Calculated properties

Formula & Theory & Larger of the electron and hole Fröhlich coupling constants \\
\hline
4H-silicon carbide & PBEsol's bands and phonons, by Fröhlich's formula & 0.5 \\